Calculated properties

r²SCAN predicts that CaLaAlHfO6 (space group Pc) has a density of 6.71 g/cm³, an energy above competing phases of 42 meV/atom and a cohesive energy of 6.90 eV/atom.
r2SCAN+rVV10 gives CsHf2Zr2N5 (space group P63/mmc) a density of 8.83 g/cm³, an energy above competing phases of 107 meV/atom, a cohesive energy of 6.66 eV/atom and a states at Fermi level of 0.15 per eV per atom.
r²SCAN gives CoAl2 (space group Fd-3m) a density of 4.79 g/cm³, an energy above competing phases of 45 meV/atom, a cohesive energy of 4.36 eV/atom and a states at Fermi level of 0.50 per eV per atom.
r²SCAN gives Ti3V2Si3 (space group P63/mcm) a density of 4.79 g/cm³, an energy above competing phases of -33 meV/atom and a states at Fermi level of 0.44 per eV per atom.